Simulation summary

HfCoNiGa in F-43m, (110)-oriented surface, 8.5 Å thick film; r2SCAN; surface energy 2.1 J/m2
ScTa<sub>2</sub>Ru in Immm, (010)-oriented surface, 6.7 Å thick film; r2SCAN; surface energy 2.3 J/m2
Sc<sub>4</sub>Ir<sub>3</sub> in R-3m, (0001)-oriented surface, 7.3 Å thick film; r2SCAN; surface energy 1.2 J/m2
MoPt in P4/mmm, (101) surface, 11.3 Å film; HSE06 (remark: doubtful: it includes the strain energy of another functional's geometry); surface energy 2.5 J/m2
AuAg<sub>2</sub>Sn in I-4m2, (100)-oriented surface, 8.6 Å thick film; PBEsol; surface energy 0.9 J/m2
Zr2S3 in R-3, (11-20) surface, 12.3 Å film; vdW-DF3-opt2 (remark: doubtful: it includes the strain energy of another functional's geometry); surface energy 1.0 J/m2
SrAsH in P2<sub>1</sub>/m, (110)-oriented surface, 9.5 Å thick film; HSE06; surface energy 0.3 J/m2
TiGeO<sub>4</sub> in P2<sub>1</sub>/c, (001)-oriented surface, 9.8 Å thick film; rigid-ion Morse (force field); surface energy 1.9 J/m2
Sc4Ru3Si in P4/mmm, (110) surface, 11.4 Å film; optB88-vdW (remark: doubtful: it includes the strain energy of another functional's geometry); surface energy 1.9 J/m2
CdHgZn<sub>3</sub>Te<sub>5</sub> in R3m, (11-20)-oriented surface, 8.8 Å thick film; PET-OMat-S (machine-learned potential); surface energy 0.2 J/m2
CsC8 in P6/mmm, (10-10) surface, 8.6 Å film; PBEsol; surface energy 2.7 J/m2
ScZr<sub>2</sub>Ni<sub>2</sub> in P4/mbm, (100)-oriented surface, 10.9 Å thick film; HSE06 (remark: doubtful: it includes the strain energy of another functional's geometry); surface energy 1.6 J/m2
beta-W, (311)-oriented surface, 5.9 Å thick film; r2SCAN; surface energy 3.8 J/m2 [measured: W (Im-3m): mean surface energy 2.9 J/m²]
La2ZnPtO6 in P21/c, (010) surface, 8.6 Å film; PBEsol; surface energy 1.4 J/m2
Ca<sub>2</sub>RuSi<sub>2</sub> in C2/m, (010)-oriented surface, 6.4 Å thick film; PBEsol; surface energy 1.4 J/m2
La4RuAu in C2/c, (110) surface, 13.9 Å film; PBEsol; surface energy 0.7 J/m2
CaNi<sub>4</sub>Sn<sub>6</sub> in I-42m, (100)-oriented surface, 10.1 Å thick film; LDA (remark: doubtful: it includes the strain energy of another functional's geometry); surface energy 1.1 J/m2
BaInTaO<sub>5</sub> in C2/c, (110)-oriented surface, 11.0 Å thick film; vdW-DF3-opt1 (remark: doubtful: it includes the strain energy of another functional's geometry); surface energy 0.9 J/m2
Rb<sub>4</sub>Au<sub>2</sub>O in C2/m, (010)-oriented surface, 4.3 Å thick film; r2SCAN; surface energy 0.2 J/m2
Sr<sub>3</sub>CaZn<sub>2</sub> in P4/mmm, (110)-oriented surface, 10.9 Å thick film; optB88-vdW; surface energy 0.8 J/m2
beta-RbSiH<sub>3</sub>, (100)-oriented surface, 13.8 Å thick film; PBEsol; surface energy 0.2 J/m2
Sc<sub>3</sub>BC<sub>3</sub> in P4/mmm, (110)-oriented surface, 11.7 Å thick film; HSE06 (remark: doubtful: it includes the strain energy of another functional's geometry); surface energy 1.2 J/m2
Y<sub>2</sub>CuAl<sub>3</sub> in Cm, (010)-oriented surface, 4.4 Å thick film; HSE06 (remark: doubtful: it includes the strain energy of another functional's geometry); surface energy 1.4 J/m2
Sc<sub>4</sub>Ru<sub>3</sub>Fe in I4/mmm, (100)-oriented surface, 6.7 Å thick film; HSE06 (remark: doubtful: it includes the strain energy of another functional's geometry); surface energy 2.0 J/m2